First-principles data

## BaCuAmSe3 (Cmcm)
r2SCAN+rVV10 results
orbital-resolved DOS at E_F for Ba 5d (eV⁻¹ per Ba atom): 0.060
orbital-resolved DOS at E_F for Cu 3d (eV⁻¹ per Cu atom): 0.12
orbital-resolved DOS at E_F for Am 6d (eV⁻¹ per Am atom): 0.068
orbital-resolved DOS at E_F for Am 5f (eV⁻¹ per Am atom): 1.84
orbital-resolved DOS at E_F for Se 4p (eV⁻¹ per Se atom): 0.20

## Ca3Ir2Zn3 (Cmcm)
r2SCAN meta-GGA results
orbital-resolved DOS at E_F for Ca 3d (eV⁻¹ per Ca atom): 0.27
orbital-resolved DOS at E_F for Ir 5d (eV⁻¹ per Ir atom): 0.33
orbital-resolved DOS at E_F for Zn 3d (eV⁻¹ per Zn atom): 0.008

## YMgRhCu (F-43m)
r2SCAN meta-GGA results
orbital-resolved DOS at E_F for Y 4d (eV⁻¹ per Y atom): 1.02
orbital-resolved DOS at E_F for Rh 4d (eV⁻¹ per Rh atom): 0.54
orbital-resolved DOS at E_F for Cu 3d (eV⁻¹ per Cu atom): 0.078

## Mn2WAl (P4/mmm)
r2SCAN meta-GGA results
orbital-resolved DOS at E_F for Mn 3d (eV⁻¹ per Mn atom): 0.47
orbital-resolved DOS at E_F for W 5d (eV⁻¹ per W atom): 0.59
orbital-resolved DOS at E_F for Al 3p (eV⁻¹ per Al atom): 0.15

## YScTi2Ge2 (P4mm)
r2SCAN meta-GGA results
orbital-resolved DOS at E_F for Y 4d (eV⁻¹ per Y atom): 0.36
orbital-resolved DOS at E_F for Sc 3d (eV⁻¹ per Sc atom): 0.51
orbital-resolved DOS at E_F for Ti 3d (eV⁻¹ per Ti atom): 0.41
orbital-resolved DOS at E_F for Ge 4s (eV⁻¹ per Ge atom): 0.002
orbital-resolved DOS at E_F for Ge 4p (eV⁻¹ per Ge atom): 0.051

## La5Pb3I (P63/mcm)
r2SCAN meta-GGA results
orbital-resolved DOS at E_F for La 5d (eV⁻¹ per La atom): 0.63
orbital-resolved DOS at E_F for La 4f (eV⁻¹ per La atom): 0.053
orbital-resolved DOS at E_F for Pb 6s (eV⁻¹ per Pb atom): 0.003
orbital-resolved DOS at E_F for Pb 6p (eV⁻¹ per Pb atom): 0.11
orbital-resolved DOS at E_F for I 5p (eV⁻¹ per I atom): 0.021

## HfCu2Zn (Fm-3m)
r2SCAN meta-GGA results
orbital-resolved DOS at E_F for Hf 5d (eV⁻¹ per Hf atom): 0.74
orbital-resolved DOS at E_F for Cu 3d (eV⁻¹ per Cu atom): 0.094
orbital-resolved DOS at E_F for Zn 3d (eV⁻¹ per Zn atom): 0.012

## PdCuAg (C2/m)
r2SCAN meta-GGA results
orbital-resolved DOS at E_F for Pd 4d (eV⁻¹ per Pd atom): 0.27
orbital-resolved DOS at E_F for Cu 3d (eV⁻¹ per Cu atom): 0.11
orbital-resolved DOS at E_F for Ag 4d (eV⁻¹ per Ag atom): 0.050